Relaxed structures from a DFT study of Zn on Al's site near the interface of amorphous Al2O3 on amorphous InGaZn4O7

They can include metastable forms and reference structures, such as a clean host or a free molecule. Learned potentials proposed many of the starting structures, and made any amorphous part.

A periodic cell (Al51Ga11In11O155Zn45, charge -1), relaxed in r2SCAN:
273
Lattice="11 0 0 0 11 0 0 0 25.5228" pbc="T T T"
Zn 3.547 4.426 0.017
Zn 0.538 1.361 0.183
O 5.523 3.96 0.173
O 8.493 7.719 0.18
Al 10.674 4.574 0.351
Zn 2.241 7.034 0.379
Zn 5.008 8.649 0.353
Ga 6.607 0.497 0.523
In 7.506 5.797 0.65
Zn 10.45 7.801 0.566
O 6.97 9.733 0.609
O 3.132 8.886 0.718
Zn 8.587 2.311 1.422
O 2.971 5.623 1.424
O 5.961 7.203 1.421
O 3.928 1.857 1.666
O 10.398 1.558 1.816
O 6.839 1.37 2.131
O 7.736 3.984 2.073
O 10.832 4.45 2.148
In 7.699 8.435 2.124
O 0.858 7.558 2.179
In 5.671 3.201 2.261
Zn 4.427 6.525 2.386
Zn 2.345 8.907 2.542
Zn 1.353 5.67 2.581
O 8.672 6.597 2.575
Zn 10.677 10.853 2.693
Ga 3.037 0.959 3.025
O 9.513 9.341 2.954
O 1.645 10.683 3.019
Zn 0.307 2.752 3.175
O 4.841 4.88 3.325
In 8.936 4.816 3.637
Zn 10.47 7.683 3.58
O 3.763 7.933 3.61
O 6.932 9.591 3.658
O 2.147 2.424 3.803
O 4.369 10.995 3.835
Zn 6.281 0.631 3.862
O 5.47 2.525 4.375
Zn 5.249 8.948 4.431
O 1.945 5.459 4.462
Ga 8.638 10.025 4.591
O 10.27 0.181 4.745
O 10.192 3.364 4.72
In 3.417 3.835 4.679
Zn 5.736 5.739 4.826
O 0.902 8.402 4.907
O 9.942 6.304 5.057
Zn 2.583 7.321 5.067
Zn 1.041 10.36 5.056
O 7.558 5.007 5.278
O 7.662 0.45 5.35
O 6.346 7.375 5.562
Zn 4.254 0.487 5.722
In 0.374 4.824 5.761
O 8.913 8.653 5.798
Zn 9.432 1.575 5.9
Ga 8.124 6.867 5.911
O 4.646 4.658 6.103
O 2.391 0.186 6.187
In 6.444 3.232 6.177
O 5.085 9.753 6.196
In 10.737 7.967 6.641
O 1.833 3.559 6.654
O 3.26 7.718 6.835
Zn 6.648 10.805 6.906
O 5.376 1.457 7.02
Zn 1.523 1.631 7.027
O 8.203 2.466 7.14
Zn 5.33 8.148 7.235
O 0.58 6.156 7.44
Zn 2.763 9.575 7.439
O 10.705 1.466 7.59
O 8.747 6.906 7.735
O 0.777 9.392 7.657
Zn 4.695 5.127 7.982
O 6.264 4.044 8.21
Zn 2.339 6.799 8.239
O 6.774 9.648 8.443
Zn 9.722 2.869 8.535
Ga 1.997 3.823 8.516
O 5.617 6.768 8.533
Zn 4.25 1.169 8.575
Zn 0.055 10.849 8.663
Zn 7.015 2.355 8.787
Zn 7.321 5.631 8.846
O 2.573 2.101 8.879
O 3.854 10.285 8.908
Zn 10.27 5.724 8.96
O 3.128 5.117 9.12
In 8.355 8.521 9.155
O 8.813 4.478 9.335
O 0.415 3.99 9.412
O 9.521 10.149 9.717
O 5.707 1.4 9.922
O 2.424 7.69 9.895
O 8.583 2.051 10.068
Zn 5.72 10.242 10.087
O 10.459 7.143 10.266
O 1.183 10.979 10.274
O 7.551 7.086 10.428
Zn 5.539 7.285 10.393
In 2.863 9.605 10.685
Ga 8.578 0.392 10.841
In 2.167 1.702 10.985
Ga 8.446 3.683 11.105
Ga 1.102 7.262 11.07
Zn 3.485 5.122 11.219
O 4.795 8.851 11.245
O 6.624 3.914 11.334
Ga 5.428 2.485 11.376
Zn 0.426 4.391 11.374
Zn 10.798 9.988 11.418
O 7.187 10.393 11.374
O 3.724 3.194 11.481
Zn 9.002 6.965 11.748
O 3.525 0.315 11.794
O 9.625 4.939 11.838
O 4.968 6.143 11.939
O 1.715 5.756 12.042
O 1.215 8.821 12.042
O 9.801 0.437 12.199
O 0.743 2.661 12.169
O 9.432 8.67 12.656
Zn 6.501 5.313 12.769
O 8.47 2.641 12.872
Zn 4.78 7.85 12.98
Zn 7.773 9.603 13.032
O 5.652 1.638 13.114
Ga 10.203 1.993 13.155
Al 4.15 0.526 13.4
O 8.035 6.255 13.603
Zn 0.049 8.615 13.705
Zn 9.692 5.284 13.794
O 3.025 7.521 13.825
Al 2.015 6.058 14.011
Ga 7.133 2.422 14.11
Zn 4.332 3.255 14.054
O 6.387 8.352 14.094
Zn 1.593 2.676 14.153
O 2.739 4.409 14.2
O 0.227 6.69 14.196
O 3.208 1.646 14.268
O 6.216 4.08 14.316
O 4.266 9.979 14.32
O 0.223 1.238 14.439
O 10.531 3.717 14.396
O 7.244 10.677 14.604
Al 2.903 8.894 14.912
O 1.295 9.642 14.852
Al 7.614 7.339 14.972
Al 5.826 9.788 15.257
Al 0.404 0.002 15.597
O 7.828 1.91 15.76
O 1.803 5.969 15.935
O 9.1 7.815 15.867
Al 8.171 0.2 15.986
Al 5.918 4.794 16.033
O 4.352 5.672 15.97
Al 0.188 6.727 16.03
O 9.744 10.408 15.96
O 4.605 3.238 16.111
Al 10.776 3.768 16.12
Al 2.966 4.425 16.127
O 6.8 6.411 16.194
O 1.507 3.235 16.259
O 3.26 8.304 16.516
O 5.347 0.173 16.553
O 10.125 5.418 16.566
O 6.455 8.94 16.689
O 7.425 4.197 16.957
O 0.391 8.204 17.049
Al 9.778 8.971 17.013
O 0.875 0.558 17.126
Al 4.845 1.802 17.097
O 9.854 2.879 17.262
Al 3.57 6.47 17.39
Al 7.951 2.567 17.521
Al 8.586 5.394 17.539
Al 1.633 2.011 17.575
O 7.771 0.063 17.734
Al 6.442 7.48 17.772
Al 2.026 8.616 17.778
O 3.089 4.711 17.911
O 3.312 1.577 17.955
Al 6.118 10.278 17.985
O 6.163 2.39 18.175
O 5.078 6.525 18.405
O 7.814 6.642 18.534
O 2.484 7.17 18.599
O 2.522 10.023 18.611
O 9.543 9.496 18.702
O 1.089 2.965 18.95
O 5.964 8.828 19.044
O 8.708 1.996 19.121
Al 10.182 3.113 19.123
O 9.211 4.652 19.093
O 5.191 0.194 19.331
Al 8.943 0.224 19.269
Al 3.425 0.354 19.256
Al 2.532 4.212 19.495
Al 5.771 3.105 19.725
O 6.491 4.705 20.05
O 1.148 5.333 20.041
Zn 1.117 10.287 20.035
O 3.97 3.115 20.102
Al 8.201 5.688 20.147
Al 5.214 5.931 20.066
O 0.771 8.369 20.088
Al 10.068 8.586 20.129
O 10.548 0.443 20.266
Al 2.034 7.005 20.31
O 9.281 7.113 20.483
O 3.594 5.572 20.618
Al 5.048 8.648 20.552
O 7.793 10.806 20.59
O 2.516 0.443 20.771
Al 6.152 0.358 20.905
O 10.478 3.141 20.96
O 3.348 8.298 20.964
O 5.928 2.087 21.166
O 5.884 7.162 21.166
Al 0.574 4.439 21.416
O 5.328 9.98 21.646
Al 10.697 1.542 21.679
O 9.644 9.269 21.736
Al 4.26 2.622 21.841
O 2.188 3.812 22.016
O 8.41 5.573 22.019
O 1.828 6.639 22.127
Al 9.041 7.324 22.218
Al 8.453 10.513 22.267
Al 2.321 0.314 22.546
Al 3.282 5.348 22.487
O 9.228 1.179 22.586
Al 2.989 8.075 22.734
O 3.945 1.153 22.792
O 4.706 4.082 22.811
O 1.067 1.696 22.854
O 6.826 0.342 22.987
O 10.802 4.837 22.986
O 7.635 7.989 22.98
O 1.008 10.125 23.006
O 4.222 6.826 23.149
Al 5.982 7.236 23.057
Al 8.965 4.599 23.342
O 7.543 3.41 23.397
O 10.402 7.487 23.352
Al 5.058 10.551 23.373
O 3.355 9.796 23.45
Al 7.861 1.689 23.564
Al 10.552 9.306 23.577
Al 1.637 3.289 23.741
Al 0.825 6.376 23.677
Al 6.029 4.243 23.981
O 8.91 9.979 23.975
O 2.28 5.105 24.082
O 5.772 8.854 24.111
O 6.551 5.898 24.172
O 1.916 7.859 24.203
Al 7.651 8.884 24.577
O 3.01 2.761 24.75
Al 1.962 9.618 24.822
O 5.029 0.406 25.081
O 0.387 3.171 25.091
O 9.064 4.736 25.135
O 7.956 1.505 25.291
O 0.195 9.426 25.339
O 2.122 0.335 25.442
Al 3.583 1.338 25.517
O 0.357 6.134 25.466

A periodic cell (Al51Ga11In11O155Zn45, net moment 1 μB), relaxed in r2SCAN:
273
Lattice="11 0 0 0 11 0 0 0 25.5228" pbc="T T T"
Al 3.602 1.369 0.022
Zn 3.556 4.419 0.04
Zn 0.546 1.363 0.197
O 5.513 3.927 0.171
O 8.54 7.758 0.171
Al 10.674 4.595 0.35
Zn 2.243 6.991 0.37
Zn 5.07 8.646 0.376
Ga 6.622 0.51 0.523
Zn 10.495 7.887 0.496
O 6.996 9.744 0.586
In 7.544 5.824 0.659
O 3.188 8.865 0.776
Zn 8.603 2.316 1.424
O 2.984 5.621 1.438
O 5.995 7.21 1.432
O 3.939 1.879 1.689
O 10.414 1.57 1.827
O 6.857 1.376 2.131
O 7.752 3.994 2.066
O 10.846 4.476 2.143
O 0.87 7.596 2.125
In 7.736 8.458 2.119
In 5.691 3.208 2.27
Zn 4.452 6.529 2.389
Zn 1.354 5.699 2.588
O 8.687 6.608 2.566
Zn 2.362 8.901 2.612
Zn 10.704 10.893 2.758
Ga 3.05 0.964 3.045
O 9.538 9.362 2.951
O 1.666 10.686 3.035
Zn 0.326 2.779 3.169
O 4.859 4.886 3.326
In 8.943 4.825 3.639
Zn 10.481 7.688 3.55
O 3.79 7.923 3.627
O 6.951 9.597 3.652
O 2.155 2.433 3.811
O 4.39 10.995 3.833
Zn 6.299 0.636 3.863
O 5.484 2.528 4.381
Zn 5.275 8.949 4.441
O 1.954 5.466 4.457
Ga 8.649 10.027 4.597
O 10.2 3.371 4.712
In 3.43 3.841 4.675
O 10.286 0.177 4.773
Zn 5.742 5.748 4.833
O 0.925 8.39 4.873
O 9.958 6.31 5.045
Zn 2.606 7.309 5.082
Zn 1.045 10.344 5.126
O 7.568 5.017 5.28
O 7.675 0.452 5.353
O 6.354 7.384 5.565
Zn 4.284 0.5 5.718
In 0.382 4.825 5.755
O 8.924 8.65 5.795
Zn 9.439 1.581 5.905
Ga 8.131 6.87 5.911
O 4.651 4.666 6.104
O 2.424 0.211 6.189
In 6.454 3.24 6.18
O 5.099 9.76 6.202
In 10.753 7.957 6.615
O 1.841 3.571 6.657
O 3.268 7.731 6.842
Zn 6.664 10.808 6.913
O 5.398 1.461 7.031
Zn 1.531 1.643 7.018
O 8.209 2.47 7.143
Zn 5.345 8.156 7.242
O 0.589 6.16 7.436
Zn 2.785 9.59 7.436
O 10.717 1.481 7.59
O 0.774 9.45 7.56
O 8.755 6.9 7.733
Zn 4.697 5.124 7.984
O 6.265 4.042 8.214
Zn 2.354 6.795 8.234
O 6.787 9.644 8.447
Zn 9.72 2.872 8.534
Ga 1.995 3.828 8.517
O 5.614 6.768 8.533
Zn 4.253 1.175 8.57
Zn 0.053 10.854 8.648
Zn 7.011 2.347 8.785
Zn 7.319 5.633 8.841
O 2.582 2.112 8.888
Zn 10.266 5.723 8.945
O 3.864 10.292 8.916
O 3.13 5.119 9.128
In 8.373 8.517 9.151
O 8.81 4.478 9.334
O 0.417 3.995 9.418
O 9.53 10.152 9.723
O 5.703 1.396 9.928
O 2.407 7.71 9.877
O 8.585 2.046 10.07
Zn 5.729 10.242 10.085
O 10.451 7.146 10.25
O 1.185 10.976 10.26
O 7.546 7.087 10.421
Zn 5.538 7.291 10.389
In 2.867 9.611 10.687
Ga 8.587 0.393 10.855
In 2.162 1.701 10.978
Ga 8.438 3.681 11.094
Ga 1.095 7.262 11.051
Zn 3.481 5.115 11.208
O 4.794 8.855 11.25
O 6.616 3.904 11.337
Ga 5.423 2.474 11.383
Zn 0.424 4.388 11.373
Zn 10.806 9.992 11.405
O 7.186 10.406 11.384
O 3.721 3.19 11.52
Zn 8.996 6.952 11.731
O 3.495 0.314 11.824
O 9.621 4.934 11.832
O 4.951 6.147 11.931
O 1.71 5.762 12.038
O 1.208 8.813 12.039
O 9.818 0.436 12.216
O 0.75 2.659 12.186
O 9.411 8.657 12.641
Zn 6.48 5.31 12.752
O 8.462 2.634 12.867
Zn 4.751 7.846 12.975
Zn 7.754 9.582 13.025
O 5.638 1.633 13.13
Ga 10.199 2.001 13.165
Al 4.131 0.524 13.425
O 8.011 6.24 13.592
Zn 0.028 8.58 13.673
Zn 9.663 5.269 13.781
O 3.016 7.517 13.855
Zn 4.32 3.259 14.035
Al 1.997 6.06 13.994
Ga 7.121 2.434 14.1
Zn 1.602 2.685 14.137
O 6.355 8.329 14.103
O 2.734 4.42 14.206
O 0.204 6.667 14.184
O 3.206 1.644 14.316
O 6.2 4.086 14.315
O 4.242 9.97 14.341
O 10.508 3.705 14.385
O 0.216 1.256 14.478
O 7.244 10.639 14.614
O 1.266 9.606 14.841
Al 2.884 8.884 14.944
Al 7.589 7.318 14.956
Al 5.812 9.772 15.254
Al 0.398 10.959 15.55
O 7.814 1.907 15.749
O 9.066 7.833 15.824
O 1.783 5.978 15.934
Al 8.159 0.202 15.979
Al 5.901 4.785 16.035
O 4.354 5.711 15.979
Al 0.155 6.701 16.012
O 9.75 10.433 15.993
O 4.593 3.268 16.119
Al 10.744 3.754 16.106
Al 2.957 4.46 16.12
O 1.489 3.253 16.249
O 6.85 6.378 16.228
O 5.326 0.173 16.544
O 10.074 5.398 16.541
O 3.173 8.352 16.584
O 6.399 8.921 16.701
O 7.398 4.158 16.963
Al 9.726 8.957 16.992
O 0.964 0.529 17.093
Al 4.835 1.808 17.07
O 0.322 8.163 17.053
O 9.889 2.799 17.254
Al 3.57 6.506 17.397
Al 7.928 2.536 17.525
Al 8.521 5.405 17.507
Al 1.639 2.067 17.566
O 7.741 0.068 17.722
Al 6.44 7.485 17.801
O 3.297 1.59 17.928
O 3.068 4.737 17.909
Al 1.891 8.587 17.853
Al 6.088 10.275 17.979
O 6.136 2.36 18.18
O 5.075 6.53 18.418
O 7.809 6.646 18.561
O 2.513 7.19 18.636
O 2.215 10.175 18.557
O 9.48 9.474 18.673
O 1.087 2.965 18.956
O 9.187 4.62 19.047
O 8.684 1.989 19.118
Al 10.164 3.092 19.121
O 5.965 8.835 19.066
Al 3.354 0.393 19.238
O 5.104 0.154 19.321
Al 8.917 0.214 19.272
Al 2.527 4.226 19.493
Al 5.753 3.107 19.716
O 6.48 4.699 20.047
O 0.758 8.346 19.961
Al 10.033 8.524 20.047
O 3.95 3.132 20.096
O 1.147 5.331 20.051
Al 8.213 5.646 20.142
Al 5.214 5.936 20.079
O 10.517 0.445 20.252
Al 2.039 6.981 20.328
Zn 1.066 10.203 20.403
O 9.36 7.016 20.469
O 3.585 5.596 20.631
Al 5.042 8.656 20.57
O 7.737 10.819 20.569
O 2.53 0.453 20.77
Al 6.096 0.359 20.889
O 10.476 3.129 20.957
O 3.315 8.349 20.957
O 5.895 2.084 21.152
O 5.866 7.172 21.181
Al 0.565 4.427 21.418
O 9.557 9.219 21.632
Al 10.689 1.524 21.681
O 5.29 9.992 21.667
Al 4.244 2.647 21.843
O 2.184 3.815 22.03
O 8.379 5.574 22.02
O 1.821 6.674 22.134
Al 9.037 7.333 22.187
Al 8.43 10.513 22.226
Al 3.284 5.365 22.506
Al 2.323 0.334 22.559
O 9.21 1.176 22.563
O 0.929 10.123 22.559
Al 2.965 8.107 22.74
O 3.94 1.174 22.791
O 4.705 4.104 22.811
O 1.06 1.686 22.885
O 6.819 0.339 22.999
O 10.793 4.85 22.977
O 7.632 7.971 22.99
O 4.206 6.861 23.147
Al 5.974 7.244 23.075
Al 8.953 4.605 23.338
O 10.421 7.518 23.304
O 7.537 3.409 23.402
Al 5.056 10.573 23.393
Al 10.607 9.331 23.465
O 3.278 9.85 23.487
Al 7.861 1.686 23.565
Al 0.813 6.388 23.669
Al 1.634 3.299 23.757
O 8.953 9.969 23.907
Al 6.028 4.245 23.996
O 2.278 5.125 24.089
O 5.759 8.877 24.104
O 6.528 5.907 24.201
O 1.926 7.888 24.225
Al 7.686 8.904 24.555
O 3.008 2.769 24.755
Al 2.091 9.591 24.992
O 5.032 0.423 25.092
O 0.387 3.182 25.1
O 9.067 4.751 25.127
O 0.27 9.519 25.195
O 7.983 1.5 25.289
O 0.343 6.161 25.445
O 2.152 0.345 25.477

A periodic cell (Al51Ga11In11O155Zn45, net moment 1 μB), relaxed in r2SCAN:
273
Lattice="11 0 0 0 11 0 0 0 25.5228" pbc="T T T"
Al 3.619 1.354 0.049
Zn 3.582 4.44 0.077
O 8.544 7.732 0.147
Zn 0.556 1.353 0.232
O 5.553 3.998 0.195
Al 10.674 4.603 0.377
Zn 2.209 7.001 0.394
Zn 5.059 8.633 0.358
Zn 10.486 7.902 0.517
Ga 6.631 0.488 0.567
O 7.021 9.729 0.59
In 7.528 5.796 0.657
O 3.18 8.855 0.771
O 5.987 7.202 1.412
Zn 8.617 2.295 1.472
O 2.975 5.635 1.455
O 3.966 1.867 1.713
O 10.424 1.557 1.856
O 7.759 3.972 2.087
O 0.866 7.594 2.118
In 7.732 8.437 2.118
O 6.866 1.366 2.163
O 10.844 4.49 2.165
In 5.699 3.202 2.294
Zn 4.456 6.531 2.396
O 8.665 6.585 2.543
Zn 1.358 5.701 2.614
Zn 2.366 8.908 2.62
Zn 10.728 10.878 2.795
O 9.539 9.35 2.945
O 1.678 10.684 3.035
Ga 3.053 0.958 3.064
Zn 0.333 2.779 3.182
O 4.862 4.885 3.333
In 8.946 4.824 3.646
Zn 10.49 7.693 3.564
O 3.79 7.921 3.628
O 6.95 9.579 3.652
O 2.163 2.439 3.809
O 4.402 10.984 3.837
Zn 6.302 0.624 3.882
O 5.472 2.522 4.402
O 1.959 5.465 4.47
Zn 5.264 8.958 4.45
Ga 8.644 10.014 4.594
O 10.201 3.363 4.72
In 3.43 3.841 4.691
O 10.28 0.16 4.786
Zn 5.736 5.757 4.841
O 0.924 8.375 4.871
O 9.959 6.299 5.033
Zn 2.609 7.309 5.086
Zn 1.01 10.319 5.24
O 7.565 5.023 5.283
O 7.672 0.436 5.36
O 6.351 7.39 5.574
Zn 4.304 0.529 5.715
In 0.382 4.821 5.761
O 8.928 8.634 5.783
Zn 9.441 1.578 5.907
Ga 8.126 6.866 5.917
O 4.655 4.671 6.111
O 2.45 0.243 6.18
In 6.458 3.248 6.187
O 5.076 9.765 6.213
In 10.746 7.943 6.624
O 1.855 3.581 6.656
O 3.276 7.732 6.84
Zn 6.66 10.799 6.92
O 5.416 1.463 7.046
Zn 1.542 1.654 7.022
O 8.213 2.473 7.136
Zn 5.367 8.161 7.256
O 0.591 6.16 7.435
O 0.776 9.514 7.446
Zn 2.832 9.602 7.41
O 10.723 1.492 7.58
O 8.766 6.901 7.731
Zn 4.697 5.119 7.993
O 6.264 4.036 8.219
Zn 2.367 6.787 8.224
O 6.775 9.607 8.431
Zn 9.721 2.874 8.53
Ga 1.999 3.833 8.52
O 5.615 6.759 8.537
Zn 4.255 1.181 8.578
Zn 0.062 10.855 8.629
Zn 7.01 2.339 8.78
O 2.582 2.115 8.882
Zn 7.315 5.623 8.856
Zn 10.261 5.721 8.948
O 3.867 10.296 8.918
O 3.131 5.125 9.133
In 8.368 8.506 9.169
O 8.809 4.473 9.332
O 0.414 4.001 9.405
O 9.536 10.148 9.684
O 2.364 7.732 9.844
O 5.71 1.386 9.93
O 8.581 2.043 10.058
Zn 5.712 10.225 10.072
O 10.433 7.155 10.242
O 1.182 10.971 10.242
O 7.541 7.069 10.425
Zn 5.535 7.276 10.395
In 2.86 9.605 10.683
Ga 8.578 0.377 10.816
In 2.158 1.696 10.971
Ga 1.081 7.264 11.042
Ga 8.436 3.675 11.095
Zn 3.478 5.106 11.224
O 4.78 8.839 11.242
O 6.615 3.904 11.331
O 7.198 10.354 11.336
Ga 5.424 2.473 11.377
Zn 0.418 4.387 11.365
Zn 10.802 9.992 11.395
O 3.719 3.182 11.497
Zn 8.988 6.948 11.741
O 3.496 0.309 11.805
O 9.617 4.932 11.827
O 4.954 6.134 11.937
O 1.702 5.763 12.022
O 1.201 8.814 12.027
O 9.793 0.425 12.181
O 0.733 2.654 12.156
O 9.407 8.655 12.638
Zn 6.486 5.3 12.76
O 8.456 2.628 12.867
Zn 4.756 7.837 12.975
Zn 7.751 9.589 13.016
O 5.64 1.622 13.116
Ga 10.188 1.982 13.135
Al 4.128 0.521 13.407
O 8.018 6.239 13.593
Zn 0.022 8.591 13.671
Zn 9.675 5.275 13.778
O 3.009 7.513 13.826
Zn 4.324 3.248 14.037
Al 1.998 6.055 13.988
Ga 7.119 2.41 14.104
Zn 1.583 2.667 14.124
O 6.365 8.335 14.086
O 2.73 4.409 14.181
O 0.21 6.674 14.186
O 3.2 1.647 14.284
O 6.206 4.069 14.313
O 4.234 9.967 14.318
O 0.205 1.233 14.423
O 10.517 3.714 14.378
O 7.215 10.656 14.595
O 1.254 9.608 14.824
Al 2.87 8.884 14.911
Al 7.596 7.322 14.955
Al 5.795 9.766 15.238
Al 0.374 10.974 15.554
O 7.802 1.891 15.766
O 9.073 7.816 15.848
O 1.795 5.969 15.924
Al 8.127 0.178 15.982
Al 5.903 4.784 16.026
O 4.342 5.678 15.959
Al 0.182 6.724 16.018
O 9.712 10.414 15.963
O 4.605 3.242 16.117
Al 10.766 3.773 16.095
Al 2.957 4.427 16.094
O 1.492 3.228 16.226
O 6.799 6.394 16.191
O 5.316 0.173 16.536
O 3.213 8.315 16.531
O 10.12 5.42 16.566
O 6.379 8.916 16.686
O 7.41 4.182 16.966
Al 9.759 8.962 16.99
O 0.912 0.485 17.073
Al 4.84 1.799 17.096
O 0.366 8.189 17.057
O 9.841 2.897 17.246
Al 3.544 6.475 17.371
Al 1.613 1.964 17.492
Al 7.948 2.555 17.508
Al 8.581 5.376 17.526
O 7.704 0.024 17.729
Al 6.423 7.46 17.762
Al 1.988 8.613 17.804
O 3.286 1.579 17.931
O 3.061 4.708 17.878
Al 6.04 10.252 17.965
O 6.16 2.379 18.202
O 5.056 6.512 18.399
O 7.806 6.62 18.522
O 2.468 7.15 18.613
O 9.496 9.47 18.678
O 2.49 9.961 18.734
O 1.074 2.902 18.886
O 8.767 1.925 19.087
Al 10.191 3.094 19.102
O 9.211 4.636 19.113
O 5.929 8.82 19.054
Al 8.839 0.15 19.236
Al 3.334 0.379 19.246
O 5.108 0.18 19.306
Al 2.482 4.111 19.393
Al 5.728 3.127 19.73
O 3.926 3.153 20.085
O 6.466 4.724 20.065
O 1.166 5.201 20.071
Al 8.17 5.68 20.126
Al 5.19 5.956 20.07
O 0.701 8.148 20.12
Al 10.043 8.576 20.098
Al 2.031 6.856 20.315
O 10.464 0.296 20.371
O 9.113 7.203 20.538
Al 5.012 8.685 20.563
Zn 1.59 9.781 20.565
O 7.7 10.835 20.585
O 3.583 5.631 20.659
O 2.522 0.527 20.809
Al 6.052 0.384 20.853
O 10.56 3.007 20.943
O 3.272 8.378 21.007
O 5.848 2.098 21.165
O 5.835 7.197 21.182
Al 0.632 4.303 21.456
O 9.726 9.541 21.582
O 5.273 10.021 21.665
Al 10.72 1.456 21.777
Al 4.167 2.668 21.856
O 8.449 5.456 22.008
O 2.256 3.728 22.094
O 1.843 6.605 22.151
Al 8.396 10.576 22.247
Al 8.996 7.147 22.269
Al 3.304 5.36 22.528
Al 2.349 0.374 22.599
O 9.2 1.217 22.62
O 1.023 10.111 22.626
O 4.713 4.114 22.82
Al 2.977 8.083 22.782
O 3.95 1.193 22.857
O 6.82 0.34 23.044
O 1.054 1.674 22.985
O 10.823 4.778 22.983
O 7.659 7.983 22.952
Al 5.977 7.262 23.064
O 4.219 6.857 23.185
O 10.434 7.533 23.211
O 7.52 3.388 23.432
Al 8.984 4.497 23.359
Al 10.625 9.35 23.446
Al 5.066 10.585 23.408
O 3.328 9.826 23.524
Al 7.84 1.681 23.627
Al 0.823 6.374 23.663
Al 1.662 3.301 23.838
O 8.956 9.949 23.883
Al 6.03 4.265 23.994
O 2.285 5.115 24.119
O 5.796 8.869 24.1
O 6.571 5.919 24.156
O 1.908 7.876 24.226
Al 7.695 8.893 24.555
O 3.042 2.78 24.82
Al 2.089 9.593 24.98
O 5.049 0.402 25.128
O 9.072 4.715 25.133
O 0.411 3.187 25.162
O 0.262 9.514 25.188
O 7.995 1.482 25.338
O 0.309 6.171 25.422
O 2.162 0.342 25.48
